Simulation summary

wet-etch step in which HCl in water breaks the In-P bond of the InP cluster model InCl2(H2O)-PH2, route starting with metal binding of the new group, in 1 M pre-associated etchant with 3 extra explicit solvent waters by LC-ωPBE-D3(BJ)/SMD//B3LYP-D4 (remark: this method missed its lab check; includes the metal's uptake of water; the metal may hold too few waters) => Gibbs energy of the product complex relative to the separated reactants (25 °C) -34.6 kJ/mol
the aqueous cleavage of the Si-O bond of Si(OSiH3)2(NH2)-OSiH3 (a cluster model of silicon oxynitride) by water (helped by H3PO4), 3 further explicit waters, etchant at 1 mol/L, associative path by LC-ωPBE-D3(BJ)/SMD//B3LYP-D4 (remark: this method missed its lab check) => Gibbs energy of the product complex relative to the separated reactants (25 °C) 4.4 kJ/mol
the aqueous cleavage of the Ga-O bond of GaF2(H2O)-OGa(OH)2(H2O) (a cluster model of Ga2O3) by HF2⁻, 3 further explicit waters, etchant at 1 mol/L, a path on which the metal first binds the new group by r2SCAN-D4/SMD//B3LYP-D4 (remark: this method missed its lab check; includes the metal's uptake of water; the metal may hold too few waters; forms with a further bridge, which can be much lower, were left out) => Gibbs energy of the product complex relative to the separated reactants (25 °C) -48.2 kJ/mol
aqueous-phase silicon–nitrogen bond scission by H3PO4 in silicon oxynitride modeled as the Si(OSiH3)2(NH2)-NHSiH3 cluster, explicit solvation by 3 further H2O, 1 mol dm⁻³ etchant, by an associative mechanism by PBE0-D3(BJ)/SMD//B3LYP-D4 (remark: this method missed its lab check) => Gibbs energy of the product complex relative to the separated reactants (25 °C) -35.8 kJ/mol
reaction of the silicon oxynitride model cluster Si(NH2)3-OSiH3 with aqueous HF2⁻ to break the Si–O bond, explicit solvation by 3 further H2O, 1 mol dm⁻³ etchant, by an associative mechanism by ωB97M-V/SMD//B3LYP-D4 (remark: this method missed its lab check) => Gibbs energy of the product complex relative to the separated reactants (25 °C) -5.9 kJ/mol
Ge-Ge scission by OH⁻(aq) (Ge model cluster: Ge(OH)3-GeH3), explicit solvation by 3 further H2O, 1 mol dm⁻³ etchant, by an associative mechanism by ωB97M-V/SMD//B3LYP-D4 (remark: this method missed its lab check) => Gibbs energy of the product complex relative to the separated reactants (25 °C) -2.6 kJ/mol
HF-mediated B–F bond scission of [B(OH)3-F]⁻ by water in aqueous medium, explicit solvation by 3 extra waters, 1 molar etchant, dissociative channel by ωB97M-V/SMD//B3LYP-D4 (remark: this method missed its lab check) => Gibbs energy of the product complex relative to the separated reactants (25 °C) 28.9 kJ/mol
aqueous cleavage of the Zn-O bond of Zn(OH)(H2O)2-OZn(OH)(H2O)2 (a cluster model of an oxide of In, Ga, Zn or Sn, such as IGZO or ITO) by oxalic acid, pathway with the entering group first bound to the metal, at 1 M etchant with 3 more explicit waters by LC-ωPBE-D3(BJ)/SMD//B3LYP-D4 (remark: this method missed its lab check; includes the metal's uptake of water; the metal may hold too few waters; forms with a further bridge, which can be much lower, were left out) => Gibbs energy of the product complex relative to the separated reactants (25 °C) -92.7 kJ/mol
Si–N bond rupture upon HF attack on the silicon nitride model compound Si(NH2)2F-NHSiH3 in aqueous media, 1 further explicit water, etchant at 1 mol/L, associative path by ωB97M-V/C-PCM//B3LYP-D4 (remark: this method missed its lab check) => Gibbs energy of the product complex relative to the separated reactants (25 °C) -79.1 kJ/mol
the aqueous cleavage of the Si-Si bond of SiF3-SiH3 (a cluster model of silicon) by OH⁻, 3 further explicit waters, etchant at 1 mol/L, associative path by ωB97M-V/SMD//B3LYP-D4 (remark: this method missed its lab check) => Gibbs energy of the product complex relative to the separated reactants (25 °C) -185.9 kJ/mol
aqueous cleavage of the B-N bond of B(OH)2-NHB(NH2)2 (a cluster model of boron nitride) by HF with H3O⁺, with 3 extra water molecules treated explicitly, 1 mol L⁻¹ preassembled etchant, via an associative pathway by ωB97M-V/SMD//B3LYP-D4 (remark: this method missed its lab check) => Gibbs energy of the product complex relative to the separated reactants (25 °C) -48.8 kJ/mol
aqueous cleavage of the Hf-O bond of Hf(OH)3-OY(OH)2(H2O) (a cluster model of doped or mixed HfO2) by acid hydrolysis with H3O⁺, 3 additional explicit water molecules, 1 M etchant, hydrolysis by PBE0-D3(BJ)/SMD//B3LYP-D4 (remark: this method missed its lab check; a structure keeps a stray imaginary mode; includes the metal's uptake of water; the metal may hold too few waters; forms with a further bridge, which can be much lower, were left out) => Gibbs energy of the product complex relative to the separated reactants (25 °C) -107.6 kJ/mol
Ge–Si bond cleavage in Ge(OH)3-SiH3 (a cluster model of SiGe) by F⁻ in aqueous solution, explicit solvation by 3 further H2O, 1 mol dm⁻³ etchant, by an associative mechanism by ωB97M-V/SMD//B3LYP-D4 (remark: this method missed its lab check) => Gibbs energy of the product complex relative to the separated reactants (25 °C) -8.8 kJ/mol
the aqueous cleavage of the Si-N bond of Si(NH2)3-NHSiH3 (a cluster model of silicon nitride) by HF with HCl, 3 further explicit waters, etchant at 1 mol/L, its parts already together, associative path by LC-ωPBE-D3(BJ)/SMD//B3LYP-D4 (remark: this method missed its lab check) => Gibbs energy of the product complex relative to the separated reactants (25 °C) -148.9 kJ/mol
aqueous cleavage of the Si-Si bond of Si(OSiH3)(SiH3)(OH)-SiH3 (a cluster model of silicon with oxygen) by HF2⁻, explicit solvation by 3 further H2O, 1 mol dm⁻³ etchant, by an associative mechanism by PBE0-D3(BJ)/SMD//B3LYP-D4 (remark: this method missed its lab check) => Gibbs energy of the product complex relative to the separated reactants (25 °C) -87.0 kJ/mol
reaction of the HF2⁻ anion with Si(OSiH3)F2–OSiH3 (model compound for SiO2) that cleaves the Si–O linkage in water, explicit solvation by 3 further H2O, 1 mol dm⁻³ etchant, by an associative mechanism by r2SCAN-D4/SMD//B3LYP-D4 (remark: this method missed its lab check) => Gibbs energy of the product complex relative to the separated reactants (25 °C) -17.7 kJ/mol